First-principles data

Formula & Symmetry & Functional & Permittivity at 633 nm (ε1) & Permittivity at 633 nm (ε2) \\
\hline
orthorhombic Au3Yb & No. 59 & r2SCAN & -13 & 14 \\
La4PdSe2S & P2/m & r²SCAN+rVV10 & 0.51 & 4.0 \\
tetragonal AuNbZn & No. 107 & r2SCAN & -0.71 & 18 \\
tetragonal LaPdRhSbSn & No. 129 & r2SCAN & -0.07 & 9.7 \\
NbRh & Pmma & r2SCAN & -3.4 & 30 \\
Si & Ia-3 & r2SCAN & 25 & 4.3 \\
tetragonal Mg4Sn2Sr & No. 136 & r2SCAN & 4.8 & 25 \\
Mg5PdAu2 & Pbam & r2SCAN & -20 & 10 \\